alpha-quartz GeO2 in P3_121, H_i–Va_O pair, charge state +1, C1 symmetry; PBEsol at r²SCAN's lattice; bond length H-O (at the defect): 1.022 Å; distance H···O (to the nearest acceptor that the defect's H faces): 1.756 Å
bare Ag(111), ordered monolayer of the phosphonic acid C10H6F17O3P (R-PO(OH)2 → RPO3* + H2, R = 1H,1H,2H,2H-perfluorodecyl), 3.47 molecules per nm², 1 per cell; optB88-vdW on rev-vdW-DF2 geometries (remark: this kind of calculation missed its lab check; such changes were mostly too negative; noisy by about 0.05 eV); change in work function on coating: 2.18 eV
non-crystalline In–Ga–Zn oxide with [In]:[Ga]:[Zn] = 1:3:2, O atom (bonded to 2 Ga and 1 Zn; 3.08 Å from the defect) at interstitial H (charge +1; as a hydroxyl; nearest metals Zn at 2.4 Å, In at 2.5 Å, Zn at 2.6 Å, Ga at 2.8 Å and Zn at 3.5 Å); HSE06 on r²SCAN geometries (remark: such values missed their lab check; a learned potential made the glass); quadrupole coupling C_Q of ¹⁷O: -3.17 MHz
amorphous InGaZnO4 surface at a coverage of 6.9 OH per nm², Hf atom (in C4H13HfN2O; bonded to O and 2 N, and to 2 O of the surface) of the adsorbed product of the step O-Hf(NMe2)3* + H2O → O-Hf(NMe2)2(OH)* + HNMe2 (earlier: Hf(NMe2)4 binds at O-H and loses NMe2 as HNMe2), adsorbate coverage of 0.86 per nm²; r²SCAN ΔSCF on r²SCAN+rVV10 geometries (remark: not checked against measurements; one small patch, and a learned potential made the glass; the surface is metastable, as it has a lower form; the product may have lower forms; less sure for a transition metal in a compound); core-level Hf 4f7/2 binding-energy shift (relative to Hf bonded to 4 N in gaseous Hf(NMe2)4): 0.49 eV; initial-state part of the Hf 4f7/2 shift (relative to Hf bonded to 4 N in gaseous Hf(NMe2)4): 1.10 eV; final-state (screening) part of the Hf 4f7/2 shift (relative to Hf bonded to 4 N in gaseous Hf(NMe2)4): -0.61 eV